Calculated properties

According to GGA-PBEsol, BeHgSiSe4 (space group I-4) has a Debye temperature derived from elastic moduli of 242.4 K.

At the HSE level, MgZrAu (space group P-62m) shows a lowest zone-centre optic mode frequency (negative when imaginary) of 75.27 cm^-1.

At the HSE level, Pb<sub>2</sub>TiO<sub>4</sub> (space group I4/mmm) (on the lattice of Ca2TiO4) shows an average nearest-neighbour interatomic distance of 2.012 Å and a mean first-shell distance ⟨R⟩ for the Pb site of 2.282 Å.

According to SevenNet-0 (machine-learned potential), Ir<sub>4</sub>CoAl<sub>5</sub> (space group P4/mmm) has a stiffness matrix element C44 of 51.55 GPa, a polycrystalline Poisson's ratio ν (Hill average) of 0.423, a longitudinal wave velocity of the polycrystalline aggregate of 4.418 km/s, a transverse elastic wave velocity in the polycrystal of 1.613 km/s and a Debye temperature derived from elastic moduli of 230.2 K.

At the TASK level, Cr7Ni (space group Im-3m) (remark: doubtful) shows a net magnetic moment μ of 0.51 μB/atom.

At the PET-MAD-S 1.6 (machine-learned potential) level, Ga<sub>2</sub>Al<sub>2</sub>N<sub>3</sub>Sb (space group R3m) (remark: doubtful: the cell is unstable against strain in DFT) shows a bulk elastic modulus of 98 GPa.

At the HSE level, Sr2Ca2As2Se (space group I4/mmm) (at 1 GPa) shows a computed minimum vertical band gap of 1.134 eV.

According to LDA, niobium diselenide (NbSe<sub>2</sub>) (space group Pa-3) has a formation enthalpy of -0.49 eV atom⁻¹.

According to PBEsol+DMFT, Ti<sub>2</sub>Co<sub>3</sub>Ni<sub>2</sub>Al<sub>3</sub> (space group P4mm) (+3% uniaxial strain along [100]) has a computed energy gap of 0.00 eV.

At the HSE06+D3(BJ) level, V<sub>2</sub>TiReS<sub>8</sub> (space group Amm2) (remark: doubtful: it includes the strain energy of another functional's geometry) shows a relative energy taking the Pmm2 atomic ordering with 57% unlike-species pairs as zero of 18.66 meV per atom.

At the GGA-PBEsol level, Na2ScCoO4 (space group P2/m) shows an electron effective mass of 1.23 m_e.

According to r²SCAN, Mo4Co2NiRu (space group Pmm2) has a volume per atom of 13.2 Å3/atom.